According to DFT-r2SCAN, Fe5C2 (space group C2/c) has a Fe 3d electron count per atom (filled states) of 6.6, a Fe 3d-band center vs. EF (occupied states) of -2.99 eV, a C 2p electron count per atom (filled states) of 3.5 and a C 2p-band center vs. EF (occupied states) of -5.75 eV.
According to DFT-r2SCAN, La₈Zn (space group I4/mmm, tetragonal) has a L* value of 90, an a* (CIELAB colour) of -1, a color parameter b* of 0.00 and a chroma (C*ab) of 1.
According to r2SCAN+rVV10, La2BiAs (space group P63/mmc) has a (ρλ)_max (worst transport axis) of 174 ×10⁻¹⁶ Ω m².
According to DFT-r2SCAN, Sc₂Ir₃Al (space group P6₃/mmc, hexagonal) has a R(450 nm) of 54 %, a R(550 nm) of 48 %, a R(633 nm) of 52 % and a R(650 nm) of 53 %.
According to DFT-r2SCAN, MnNi15Sb4 (space group P4/mmm) has an average volume per atom of 12.3 A^3/atom.
At the DFT-r2SCAN level, Sr₂PdAu (space group P2₁/m, monoclinic) shows a stiffness coefficient c46 of -0.1 GPa.
According to DFT-HSE06, Bi₂MnTe₄ (space group R-3m, rhombohedral) has a conduction-band effective mass of 0.34 m_0.
At the DFT-r2SCAN level, Li₂CN₂ (space group I4/mmm, tetragonal) shows a conduction-band effective mass of 0.74 m_0.
According to DFT-r2SCAN, Pu2Ti2O7 (space group C2/m) has an average volume per atom of 15.8 A^3/atom.
According to DFT-r2SCAN, Ta₂Nb₃C₄ (space group C2/m, monoclinic) has a zz component of the Ta electric-field-gradient tensor in its principal axis system of -15.7 ×10²¹ V/m², a quadrupole asymmetry parameter for tantalum of 0.17, an absolute value of eQV_zz/h at the tantalum nucleus of 1203 MHz and a highest NQR transition frequency for Ta of 257 MHz.
At the DFT-r2SCAN level, Rb2PbGeO4 (space group Pmmn) shows a shortest Ge–O bond length of 1.75 angstrom, a shortest Pb–O bond length of 2.18 angstrom and a shortest Rb–O bond length of 2.89 angstrom.
At the DFT-r2SCAN level, Ru₃ZnAl₄ (space group P4/mmm, tetragonal) shows a R(450 nm) of 43 %, a R(550 nm) of 52 %, a R(633 nm) of 50 % and a R(650 nm) of 50 %.
According to DFT-r2SCAN, CaAg2Sn2 (space group C2/m) has a wavelength of the reflectance dip of 700 nm and a reflectance at the dip of 40 %.
At the r2SCAN+SOC level, Hf5MnCo4 (space group P4/mmm) shows a local orbital moment on Mn for spin quantisation along the c axis of -0.004 Bohr magnetons and a Mn orbital magnetic moment (spin quantization axis along a) of 0.003 Bohr magnetons.
According to r2SCAN+rVV10, ordered Cs₀.₅Na₀.₅InI₄ (space group P-3, trigonal) has an average Bader volume per Cs atom of 45.0 Å³, an average Bader volume per Na atom of 9.9 Å³, an average Bader volume per In atom of 21.7 Å³ and an average Bader volume per I atom of 52.7 Å³.
At the DFT-r2SCAN level, Cu₂Au₈Ga (space group C2/m, monoclinic) shows a shortest Cu–Au bond length of 2.65 angstrom and a shortest Au–Ga bond length of 2.67 angstrom.